Simulation summary

Crystal & Case & Method & Isotropic ¹⁴N hyperfine coupling a [MHz] & Axial ¹⁴N hyperfine coupling b (A∥ = a + 2b) [MHz] & Quadrupole coupling eQVzz/h of ¹⁴N [MHz] & Net spin on the atom (in its Voronoi cell) [electrons] \\
\hline
AlN & $\mathrm{C_{N}}$-$\mathrm{Be_{Al}}$ pair, charge -1, spin 1/2, about C3v symmetry, nucleus: N with 1 Be at 1.77 Å and 3 Al at 1.88 to 1.89 Å, 3.09 Å from the atom with the most spin, mean of 3 alike & DD-PBE0 on HSE06 geometries & 5.85 & 1.72 & -0.26 & 0.031 \\